We ran DD-PBE0 on doubly H-occupied O vacancy in low-density a-InGaZnO4, ρ = 5.24 g cm⁻³ (remark: a learned potential made the glass; not checked against measurements) and found that its standard deviation over sites of the lowest single-hop migration barrier for H moving between metal atoms, charge state 0 is 0.40 eV, its site-to-site spread (one standard deviation) of the lowest elementary-hop barrier from two metal-coordinated H to one metal-coordinated H plus a hydroxyl in the 0 charge state is 0.36 eV and its scatter across sites (one standard deviation) of the lowest single-hop barrier to association of two cation-bound H atoms into H2 in charge state 0 is 0.30 eV.